Simulation summary

We ran transition-state theory on r2SCAN+rVV10 on the etch step Cl2(g) → Cl (on a further Si) + Cl (on a further Si), with the surface's Si-Si parted (the first reaction of Cl2 near the C-Si back bond of (*Si)2CCl2; once the site has reacted with 1 Cl2; C in place of the reacting Si atom) on Cl-terminated Si(100)-(2×1) (one Cl per dimer atom) (lateral cell size: 1.18 nm²) (remark: this method missed its lab check on barriers; another bond may react more easily; includes the strain of a crowded layer) and found that its log₁₀ of the barrier-crossing rate (s⁻¹ per free site) from the gas phase at 25 °C and 1 Torr is -6.4, its log₁₀ of the barrier-crossing rate (s⁻¹ per free site) from the gas phase at 250 °C and 1 Torr is -2.7, its log₁₀ of the barrier-crossing rate (s⁻¹ per free site) from the gas phase at 600 °C and 1 Torr is -0.6, its log10 k (k in s⁻¹, reaction from the adsorbed state, 25 °C) is -0.2 and its log10 k (k in s⁻¹, reaction from the adsorbed state, 250 °C) is 4.8.
We ran transition-state theory on r2SCAN+rVV10 on the etch step (*O)3SiF + ClF3(g) → (*O)2SiF2 + *OClF2 (ClF3 breaking the Si-O back bond) on OH-terminated amorphous SiO₂ (4.1 OH nm⁻²) (Si site, starting coordination 1 F (1.59 Å) + 3 O (1.60, 1.61, 1.63 Å), rupture of the 1.63 Å bond, lateral cell area 1.45 nm²) (remark: this method missed its lab check on barriers; a lower path may exist; one patch of a glass that a learned potential made; one site of one small amorphous model; the reference surface relaxed to a lower form; the surface is metastable, as it has a lower form) and found that its log₁₀ of the barrier-crossing rate (s⁻¹ per free site) from the gas phase at 250 °C and 1 Torr is -0.6, its log₁₀ of the barrier-crossing rate (s⁻¹ per free site) from the gas phase at 600 °C and 1 Torr is 0.1, its log10 k (k in s⁻¹, reaction from the adsorbed state, 25 °C) is -1.7, its log10 k (k in s⁻¹, reaction from the adsorbed state, 250 °C) is 4.2 and its log10 k (k in s⁻¹, reaction from the adsorbed state, 600 °C) is 7.4.